Compound	System	Theory	Remark	Core-level Ga 2p binding-energy shift (relative to the perfect crystal) [eV]
AsGa	carbon-selenium pair (C_As–Se_As), charge 0, atom: Ga with 1 C at 2.02 Å, 2 As at 2.49 Å and 1 Se at 2.69 Å, 2.0 Å from the defect	PBEsol ΔSCF on r2SCAN geometries	such values missed their lab check, which had only other elements; one k-point can split like atoms by about 0.3 eV	0.21